Simulation summary

[WC] Hf4CN3 (space group Pm-3m, cubic) (remark: doubtful: it includes the strain energy of another functional's geometry): energy of mixing from HfN and HfC in the Fm-3m structure = -46.15 meV/atom